Computed values

The (10-11) surface of Ti4C (space group R-3m) (5.1 Å film) was studied in r2SCAN+D3(BJ)-ATM, where its average DOS within approximately ±0.2 eV of the Fermi level equals 1.034 states/eV per atom. Within r2SCAN+D3(BJ)-ATM, La₃Cu₂Sn₂ (space group Immm) is found to have an average DOS within approximately ±0.2 eV of the Fermi level of 0.649 states/eV per atom, a spin polarization near the Fermi level of 34.92 % and a maximum spin magnetic moment on a single atom of 0.163 μ_B. The (110) face of VWCr₂ (space group Fm3̄m) (t_film = 4.2 Å) was studied in DFT (PBEsol), where its average DOS within approximately ±0.2 eV of the Fermi level equals 1.595 states/eV per atom. Within HSE06 hybrid DFT, the (110) surface of Ni3CuAl2 (space group P4/mmm) (4.1 Å film) is found to have an average DOS within approximately ±0.2 eV of the Fermi level of 0.378 states/eV per atom. Within r2SCAN meta-GGA, a sheet of Mo3Re2S7Te3 (space group Cm) (2 layers) is found to have an average DOS within approximately ±0.2 eV of the Fermi level of 0.158 states/eV per atom. Ni4Au3 (space group I4/mmm) was studied in HSE06 hybrid DFT (remark: doubtful: the cells may be in different spin or electronic states, so their differences needn't come from the stated change), where its average DOS within approximately ±0.2 eV of the Fermi level equals 0.266 states/eV per atom, its spin polarization near the Fermi level equals -30.39 % and its maximum spin magnetic moment on a single atom equals 0.846 μ_B. Within MS-PBEl, a thin film exposing the (101) face of YNi₂Cu₄ (~8 Å thick, indexed on the ordered crystal's axes, outermost Cu replaced by Au) is found to have an average DOS within approximately ±0.2 eV of the Fermi level of 0.629 states/eV per atom. A (001) film of Ti2Nb (about 13 Å thick) was studied in DFT (PBEsol), where its average DOS within approximately ±0.2 eV of the Fermi level equals 1.718 states/eV per atom.